Computed values

Task: estimate the HSE06 result for V_O near the a-La2O3/a-SiO2 interface (z = 4.9 Å into a-La2O3 (z = 0 at interface 1), bonding neighbors: 4 La) (remark: one site in one model; the glass itself may hold the carrier; includes a wider rearrangement of the stack; not converged with the cell's size; a lower structure may be missing; this method missed its lab check).
Answer: transition level above valence band of amorphous La2O3 (+2/+1) 3.75 eV, transition level below conduction band of amorphous La2O3 (+2/+1) 0.98 eV, transition level above valence band of amorphous SiO2 (+2/+1) 5.89 eV and transition level below conduction band of amorphous SiO2 (+2/+1) 1.59 eV